When TiMn2Pt (space group P4/mmm) (spins parallel) is calculated with r²SCAN, the magnetization M is 1.46 μB per atom.
When MnPt6Zn (space group P4/mmm) is calculated with SCAN, the magnetization M is 0.55 μB per atom.